{"formula": "DyCuAl", "sg": "P-62m", "xc": "DFT-r2SCAN", "phonon-limited resistivity at 300 K [μΩ cm]": 35.9}
{"formula": "Ni3BeSi4", "sg": "R-3m", "xc": "DFT-r2SCAN", "phonon-limited resistivity at 300 K [μΩ cm]": 8.3}
{"formula": "C14 WBe2", "sg": "P63/mmc", "xc": "DFT-r2SCAN", "phonon-limited resistivity at 300 K [μΩ cm]": 33.9}
{"formula": "GeAsTe3", "sg": "P21/m", "xc": "DFT-r2SCAN", "phonon-limited resistivity at 300 K [μΩ cm]": 140.3}
{"formula": "LaNi2CuZn2", "sg": "Cmmm", "xc": "DFT-r2SCAN", "phonon-limited resistivity at 300 K [μΩ cm]": 17.8}
{"formula": "HfZnGa2", "sg": "I4/mmm", "xc": "DFT-r2SCAN", "phonon-limited resistivity at 300 K [μΩ cm]": 21.3}
{"formula": "L21 Ni2TaAl", "xc": "DFT-r2SCAN", "phonon-limited resistivity at 300 K [μΩ cm]": 62.3}
{"formula": "TiTaC2", "sg": "I41/amd", "xc": "DFT-r2SCAN", "phonon-limited resistivity at 300 K [μΩ cm]": 16.5}
{"formula": "V3MoN4", "sg": "P-6m2", "xc": "DFT-r2SCAN", "phonon-limited resistivity at 300 K [μΩ cm]": 10.7}
{"formula": "Ti4B2C2O", "sg": "P-6m2", "xc": "DFT-r2SCAN", "phonon-limited resistivity at 300 K [μΩ cm]": 25.1}
{"formula": "Pt2HgCd", "sg": "I4/mmm", "xc": "DFT-r2SCAN", "phonon-limited resistivity at 300 K [μΩ cm]": 4.7}
{"formula": "Cu3Co3S8", "sg": "R-3m", "xc": "DFT-r2SCAN", "phonon-limited resistivity at 300 K [μΩ cm]": 72.7}
{"formula": "Hf4AlC2", "sg": "Cmcm", "xc": "DFT-r2SCAN", "phonon-limited resistivity at 300 K [μΩ cm]": 32.9}
{"formula": "CaMgAg4", "sg": "F-43m", "xc": "DFT-r2SCAN", "phonon-limited resistivity at 300 K [μΩ cm]": 11.8}
{"formula": "Ti4TaN5", "sg": "I4/m", "xc": "DFT-r2SCAN", "phonon-limited resistivity at 300 K [μΩ cm]": 23.7}
{"formula": "Hf2BTe MAX phase", "xc": "DFT-r2SCAN", "phonon-limited resistivity at 300 K [μΩ cm]": 30.2}
{"formula": "Ti4Ag9C3", "sg": "P-3m1", "xc": "DFT-r2SCAN", "phonon-limited resistivity at 300 K [μΩ cm]": 9.2}
{"formula": "LiNi2Si", "sg": "Fm-3m", "xc": "DFT-r2SCAN", "phonon-limited resistivity at 300 K [μΩ cm]": 6.4}
{"formula": "ScGa2", "sg": "Imma", "xc": "DFT-r2SCAN", "phonon-limited resistivity at 300 K [μΩ cm]": 26.3}
{"formula": "V2Au3N", "sg": "P-3m1", "xc": "DFT-PBEsol", "phonon-limited resistivity at 300 K [μΩ cm]": 11.1}
{"formula": "Ac3GeSe2", "sg": "Immm", "xc": "DFT-r2SCAN", "phonon-limited resistivity at 300 K [μΩ cm]": 28.2}
{"formula": "PtBe4Al", "sg": "F-43m", "xc": "DFT-r2SCAN", "phonon-limited resistivity at 300 K [μΩ cm]": 16.3}
{"formula": "TiMoSi4", "sg": "F222", "xc": "DFT-PBEsol", "phonon-limited resistivity at 300 K [μΩ cm]": 24.0}
{"formula": "ScTiNbB6", "sg": "P6mm", "xc": "DFT-r2SCAN", "phonon-limited resistivity at 300 K [μΩ cm]": 14.1}